{"compound": "orthorhombic GdAlNb2O6", "space_group": "#46", "method": "DFT-r2SCAN", "bulk elastic modulus [GPa]": 172}
{"compound": "tetragonal CaZn9Si2", "space_group": "#141", "method": "DFT-r2SCAN", "total magnetic moment per atom [μ_B/atom]": 0.00}